MgZn3O4 (Imm2) by DFT-PBEsol => formation energy -1.76 eV per atom
Cd2Sb2Te5 (P-3m1, #164) by rev-vdW-DF2 (remark: doubtful: it includes the strain energy of another functional's geometry) => formation energy -0.20 eV per atom
GaInSTe2, isolated sheet by PET-OMAD-S (machine-learned potential) => formation energy -0.24 eV per atom
HfVO4 (Pmn21) by DFT-PBE (remark: doubtful: it includes the strain energy of another functional's geometry) => formation energy -2.93 eV per atom
Cu6GaPt (P4/mmm, #123) by PET-OMat-S (machine-learned potential) => formation energy -0.12 eV per atom
Li2MgS4Si (Pmn21, #31) by DFT-PBE => formation energy -1.19 eV per atom
SSeW (P-3m1, #164) by rev-vdW-DF2 => formation energy -0.74 eV per atom
Ag5As (R32, #155) by DFT-r2SCAN (remark: doubtful: it includes the strain energy of another functional's geometry) => formation energy 0.08 eV per atom